Calculated properties

formula; space group; system; theory; remark; result
Rh3CuAl2; No. 123; -; AM05; -; density of states within about 0.4 eV of the Fermi energy 0.611 states/eV per atom
Mg3Ag2Ga4Al2; No. 164; neutral magnesium monovacancy (V_Mg) (13-fold site), 44 atoms per supercell; BEEF-vdW; -; density of states within about 0.4 eV of the Fermi energy 0.301 states/eV per atom
WPd4; No. 166; platinum replacing palladium (Pt_Pd) (next to 12 Pd), 1/28 substitution; DFT (PBEsol); -; density of states within about 0.4 eV of the Fermi energy 1.107 states/eV per atom
CaTi2O4; No. 63; chlorine replacing oxygen (Cl_O) (next to 2 Ca and 3 Ti), 1/24 substitution; DFT (r2SCAN); -; density of states within about 0.4 eV of the Fermi energy 0.428 states/eV per atom
ordered Hf0.25Zr0.75SeTe; No. 8; antimony replacing tellurium (Sb_Te) (site 4 of 4), 6.25% Sb-doped; rMS-RPBEl; -; density of states within about 0.4 eV of the Fermi energy 0.230 states/eV per atom
LaPt2Ga; No. 62; palladium replacing platinum (Pd_Pt) (5-fold site), 1/16 substitution; DFT (LDA); -; density of states within about 0.4 eV of the Fermi energy 0.519 states/eV per atom
ThSi2-type YSi2; -; -; rev-vdW-DF2; -; density of states within about 0.4 eV of the Fermi energy 0.445 states/eV per atom
FeAl6; No. 63; tin replacing aluminum (Sn_Al) (site 1 of 3), 1/24 substitution; DFT (PBEsol); -; density of states within about 0.4 eV of the Fermi energy 0.355 states/eV per atom
ordered LaPd2Ga0.5Al1.5; No. 21; hafnium replacing lanthanum (Hf_La), 1/6 substitution; MS1; doubtful: the cells may differ in a second way, such as a distortion that only some of them made, so their differences needn't come from the stated change; density of states within about 0.4 eV of the Fermi energy 0.653 states/eV per atom
Y3PSb2; No. 12; -; hybrid DFT (HSE06); -; density of states within about 0.4 eV of the Fermi energy 0.117 states/eV per atom
AlB2-type ScB2; No. 191; fluorine replacing boron (F_B), 1/16 substitution; hybrid DFT (HSE06); -; density of states within about 0.4 eV of the Fermi energy 0.205 states/eV per atom
C40 NbGe2; -; neutral niobium antisite on the germanium site (Nb_Ge), 27 atoms per supercell; r2SCAN+D3(BJ)-ATM; -; density of states within about 0.4 eV of the Fermi energy 0.357 states/eV per atom
Ni5B3; Fmmm; -; DFT (r2SCAN); -; density of states within about 0.4 eV of the Fermi energy 0.461 states/eV per atom
W2Ru2CoPdSi6; No. 42; -; DFT (r2SCAN); -; "density of states within about 0.4 eV of the Fermi energy 0.342 states/eV per atom; formation energy referenced to the Pmm2 phases of WRuCoSi3 and WRuPdSi3 -11.49 meV atom⁻¹"
Co8Pd; No. 139; ruthenium replacing cobalt (Ru_Co) (next to 10 Co and 2 Pd), 1/24 substitution; DFT (PBEsol); -; "density of states within about 0.4 eV of the Fermi energy 1.167 states/eV per atom; spin polarisation in the vicinity of the Fermi level -48.36 %; largest local magnetic moment (spin contribution) 1.775 μB"
La2Rh3ZnGe4; No. 115; neutral zinc antisite on the rhodium site (Zn_Rh) (4-fold site), 30 atoms per supercell; BEEF-vdW; -; density of states within about 0.4 eV of the Fermi energy 0.548 states/eV per atom